YSc2N3 [I4/mmm]
functional: DFT (r2SCAN)
m_h* (harmonic average over directions): 0.364 m_e

ordered PbZr0.5Ti0.5O3 [I4mm]
functional: HSEsol
calculated smallest direct gap: 3.708 eV